Simulation summary

| Formula | System | Method | Remark | Shortest Ca-N distance from the solute [Å] | Shortest Ca-Cu distance from the solute [Å] | Shortest Ca-Si distance from the solute [Å] | Bader charge of the Ca solute [e] | Voronoi volume of the Ca solute [Å³] |
|---|---|---|---|---|---|---|---|---|
| Ca at the Cu(111)/β-Si3N4(0001) coincidence interface | lowest-energy site, one solute atom per 0.50 nm², 9:1 surface unit cell match, twist angle 0°, Si3N4 strain -0.3% and -0.3% | r²SCAN | an idealized interface, with no sites tried inside the Si3N4 | 2.31 | 2.65 | 2.95 | 1.38 | 15.1 |